Calculated properties

Q: What does revPBE give for monoclinic InB₃Sb₄ (No. 6) (remark: doubtful: it includes the strain energy of another functional's geometry)?
A: The ΔHf is 0.50 eV atom⁻¹.

Task: estimate the HSE06@PBE result for a freestanding sheet of Hf₂TeSeS₂ (+1% in-plane biaxial strain).
Answer: electron affinity (EA) 4.50 eV

Q: What does PBE give for tetragonal InTe (remark: doubtful: it includes the strain energy of another functional's geometry)?
A: The ΔHf is -0.28 eV atom⁻¹.
In experiments on it, the formation enthalpy is -17.2 kcal/mol (298 K).

Q: What does PBE give for CsPbSnCl5 (Fmmm)?
A: The harmonic mean of the directional hole effective masses is 2.025 m_0.

Q: What does PBE give for In3ScO6 (R3) (-0.75% biaxial strain in the (0001) plane)?
A: The theoretical minimum vertical band gap is 1.977 eV.

Q: What does PBE give for monoclinic ZrGeSi₄N₈ (No. 6) (-2.4% (001) biaxial strain)?
A: The mean atomic volume is 11.7 A^3/atom.

Task: estimate the PBEsol result for Ga2O3 (R3m) (on the lattice of Al2O3).
Answer: mean nearest-neighbor separation 1.869 Å and mean first-shell distance at the Ga site 1.909 Å

Task: estimate the LDA result for hexagonal ScRuP (scandium ruthenium phosphide) (No. 189) (+2% biaxial strain in (0001), no Poisson relaxation).
Answer: theoretical energy gap 0.00 eV

Q: What does PBE give for tetragonal Ba₂CaTi₃O₉ (barium calcium titanium oxide) (No. 123) (+1.5% (001) biaxial strain)?
A: The mean atomic volume is 12.9 A^3/atom.

Q: What does vdW-DF-cx give for TiO₂-B (+1.5% [010] uniaxial strain)?
A: The conduction-band effective mass is 2.19 m_0.
Experimentally, unstrained TiO2 (anatase, I41/amd) has an electron mass of 1 m_e (smallest effective mass, slightly oxygen-deficient).

Task: estimate the PBEsol result for monoclinic HfTi₃O₈ (hafnium titanium oxide) (No. 8) (+2.4% (010) biaxial strain).
Answer: maximum first-shell bond length around hafnium 2.260 Å and strain along the (010) plane normal -1.879 %

Task: estimate the rVV10 result for trigonal TiMoS₂Se₂ (No. 156) (+4.5% (0001) biaxial strain).
Answer: theoretical energy gap 0.00 eV